HSE06+BSE run on orthorhombic Sc2InF7 (Cmmm) finished: binding energy of the lowest direct exciton = 0.931 eV, reflectance at 589 nm = 8.199 %, refractive index at 589 nm = 1.802
PBEsol+D3(BJ) run on orthorhombic CdZnSSe (Pmn2_1), (100) surface plane, slab thickness = 6.1 Å finished: ionization energy = 6.00 eV
r2SCAN+rVV10 run on KOsOBr4 (C2/m), sheet, 1 layer (remark: doubtful) finished: net moment = 0.00 μB/atom
DFT (PBEsol) run on orthorhombic Ca2YAu2AgIn3 (Amm2), (010) surface plane, slab thickness = 6.8 Å finished: theoretical band gap = 0.00 eV
r2SCAN+SOC run on hexagonal Mg2La (P6_3/mmc), substitutional Al impurity at the Mg site (site 1 of 2), 1/24 substitution (remark: doubtful: it includes the strain energy of another functional's geometry) finished: substitution energy = -0.44 eV
MVS run on NaAuGe (Imm2) finished: density of states within about 0.4 eV of the Fermi level = 0.262 states/eV per atom
r2SCAN+D3(BJ)+SOC run on monoclinic Ca3Pt2Ga9 (C2/m), substitutional Mg impurity at the Ca site (16-fold site), 1/6 substitution finished: density of states within about 0.4 eV of the Fermi level = 0.287 states/eV per atom
DFT (PBEsol) run on Cr3Si-type Nb3Si, substitutional Co impurity at the Nb site, 1/24 substitution finished: density of states within about 0.4 eV of the Fermi level = 0.925 states/eV per atom